| compound | system | theory | remark | result |
|---|---|---|---|---|
| low-density a-InGaZnO4 (ρ = 5.53 g/cm³) | O atom (of a hydroxyl; neighbours In at 2.18 Å (which has 5 O), In at 2.30 Å (5 O), In at 2.35 Å (6 O); H at 0.977 Å; 0.98 Å from the defect) at interstitial H (charge +1; as a hydroxyl; nearest metals In at 2.6 Å, In at 2.6 Å, In at 2.7 Å, Ga at 2.8 Å and Ga at 2.8 Å) | LAK ΔSCF on r2SCAN geometries | a learned potential made the glass; includes a lasting rearrangement of the glass; without the cell's charged background, about 0.2 eV higher per unit of positive charge | O 1s chemical shift in binding energy, referenced to the average of all O sites in the defect-free film 1.57 eV |
| α-quartz SiO2 | substitutional As impurity at the Si site neighboring a substitutional F impurity at the O site, charge -1, spin 1/2, about C1 symmetry, nucleus: As with 3 O at 1.83 to 2.04 Å, part of the defect and with the most spin | r2SCAN on HSE06 geometries | this charge is never the stable one; the isotropic part lacks core polarization; in a test radical the isotropic part was over 25% off the all-electron value | ⁷⁵As isotropic hfcc 278 MHz; ⁷⁵As anisotropic hyperfine constant b (A∥ = a + 2b) 290 MHz |
| clean Ru(0001) surface | reaction Hf(NMe2)4 → Hf(NMe2)3* + NMe2* (Hf(NMe2)4 = tetrakis(dimethylamido)hafnium) at a full inhibitor layer of HCOOH (bound by HCOOH → CHO2* + ½ H2; 7.6 per nm²), 1.57 nm² cell, gas at 10 Pa | transition-state theory on rev-vdW-DF2//r2SCAN+rVV10 | not checked against measurements; from a constrained structure, not a true saddle; the final products' energy is unknown; the inhibitors move aside, over an unknown barrier; with estimated vibrations | log10 of the net turnover frequency in s⁻¹ at 150 °C, neglecting competing reactions -59.2; log10 of the net turnover frequency in s⁻¹ at 250 °C, neglecting competing reactions -49.1; log10 of the net turnover frequency in s⁻¹ at 350 °C, neglecting competing reactions -42.3 |